| compound | case | theory | remark | shortest Mo-Mo bond distance [Å] | maximum bond distance r_max(Mo–Mo) [Å] | length of the shortest molybdenum–carbon bond to the adsorbate [Å] | max. Mo-C bond length (substrate-adsorbate) [Å] | substrate–adsorbate bond distance d(Mo–Ru) [Å] |
|---|---|---|---|---|---|---|---|---|
| pristine molybdenum (110) substrate | surface Mo atom (bonded to 10 Mo, and to 2 C and Ru of the adsorbate; 0.1 Å above the adsorbate-free surface's top heavy atom; one of 2 alike) beside intact adsorbed (2,4-dimethylpentadienyl)(ethylcyclopentadienyl)ruthenium, coverage 0.89 × 10¹⁴ cm⁻² | r2SCAN+rVV10 | partly dissociated, with a bond stretched by over 18% | 2.67 | 3.26 | 2.23 | 2.27 | 2.68 |